Compound	Theory	Result
adsorbed CCHCHCHC on Co(0001)	rev-vdW-DF2	closest C(ads)–Co(surf) contact 1.85 Å; longest intra-adsorbate C-C bond length 1.41 Å; r(C–H) within the adsorbate 1.09 Å
SiI3CH2CHCH2 adsorbed on Si-terminated CoSi2(111)	rev-vdW-DF2	closest C(ads)–Co(surf) contact 2.10 Å; closest C(ads)–Si(surf) contact 2.12 Å; longest intra-adsorbate C-C bond length 1.52 Å; r(C–Si) within the adsorbate 1.88 Å; longest Si-I bond length in the adsorbate 2.47 Å
CHNH* on Co/Si-terminated CoSi(100)	rev-vdW-DF2	closest C(ads)–Co(surf) contact 1.85 Å; closest N(ads)–Si(surf) contact 1.84 Å; r(C–H) within the adsorbate 1.10 Å; r(C–N) within the adsorbate 1.32 Å; r(N–H) within the adsorbate 1.02 Å
CCCHCC* on Al/Co-terminated CoAl(110)	rev-vdW-DF2	closest C(ads)–Co(surf) contact 1.82 Å; closest C(ads)–Al(surf) contact 2.14 Å; longest intra-adsorbate C-C bond length 1.42 Å; r(C–H) within the adsorbate 1.10 Å